Computed values

We ran rev-vdW-DF2//r2SCAN+rVV10 on the reaction Zr* + 4 F* + 4 HBr(g) → Zr vacancy + ZrBr4(g) + 4 HF(g) at a top Zr atom (originally bonded to 6 F) on β-ZrF4 (100) surface (1.54 nm² cell) (remark: r2SCAN+rVV10 missed its lab check on which materials etch) and found that its total reaction energy per atom removed is 3.41 eV.
When the reaction Hf* + 4 F* + 2 NH3(g) → Hf vacancy + HfF2(NH2)2(g) + 2 HF(g) at a top Hf atom (originally bonded to already come out onto the surface, 6.3 Å from its site, and has 6 F) on HfO2(-111) (monoclinic, fluorinated surface, 18.3 F/nm²) (in a rebuilt form of the surface, 1.31 nm² cell) is calculated with ωB97M-V//r2SCAN+rVV10 (remark: r2SCAN+rVV10 missed its lab check on which materials etch; the surface has many rebuilt forms, and lower ones may exist; the surface is metastable, as it has a lower form), the total reaction energy per atom removed is 5.26 eV.
When the reaction Al* + 3 F* + SiBr4(g) → Al vacancy + AlF2Br(g) + SiFBr3(g) at a top Al atom (originally bonded to 3 O and 3 F) on fluorinated (0001)-oriented alpha-phase Al2O3, fluorine areal density 15.3×10¹⁴ cm⁻² (1.37 nm² cell) is calculated with rev-vdW-DF2//r2SCAN+rVV10 (remark: r2SCAN+rVV10 missed its lab check on which materials etch), the total reaction energy per atom removed is 3.77 eV.
We ran ωB97M-V//r2SCAN+rVV10 on the reaction Al* + 3 F* + HCl(g) → AlF2Cl(g) + HF(g) at the added Al atom (originally bonded to 5 F) on α-AlF3(01-12) with one added AlF3 unit (1.92 nm² cell) (remark: r2SCAN+rVV10 missed its lab check on which materials etch) and found that its total reaction energy per atom removed is 3.53 eV.